When a C atom (in C5H7NiO2; bonded to H and 2 C) of the adsorbed product of the step O-H* + Ni(acac)2 → O-Ni(acac)* + Hacac on α-cristobalite SiO2(101) with 4.9 Q³ silanols/nm² (coverage 0.61 per nm²) is calculated with r2SCAN+rVV10 (remark: the product may have lower forms), the d_C-H is 1.08 Å, the shortest C-C bond distance is 1.39 Å, the longest C-C bond distance is 1.41 Å and the vertical distance above the highest heavy atom of the adsorbate-free surface is 3.0 Å. We ran r2SCAN+rVV10 on a C atom (bonded to H, N and C; one of 2 alike) of intact adsorbed pyridine on hydroxylated monoclinic HfO2(001), with 7.6 bridging OH per nm² (coverage 0.95 per nm²) and found that its d_C-H is 1.08 Å, its d_C-N is 1.34 Å, its C–C bond length is 1.39 Å and its vertical distance above the highest heavy atom of the adsorbate-free surface is 1.5 Å. When a C atom (in C2H5; bonded to 3 H and C; one of 3 alike) of reacted AlEt3 (split into Al (on N) and 3 × C2H5 (on Si)) on clean β-Si3N4(0001) surface (coverage 0.67 per nm²) is calculated with r2SCAN+rVV10 (remark: the surface is metastable, as it has a lower form; other products may be lower), the d_C-H is 1.09 Å, the C–C bond length is 1.53 Å and the vertical distance above the highest heavy atom of the adsorbate-free surface is 2.0 Å. When a C atom (in a molecule with no bond to the surface; bonded to H and 2 C; one of 5 alike) of intact adsorbed aniline on Ru(0001) with 1 ML of H in fcc sites (coverage 0.99 per nm²) is calculated with r2SCAN+rVV10, the d_C-H is 1.09 Å, the shortest C-C bond distance is 1.39 Å, the longest C-C bond distance is 1.40 Å and the vertical distance above the highest heavy atom of the adsorbate-free surface is 3.6 Å.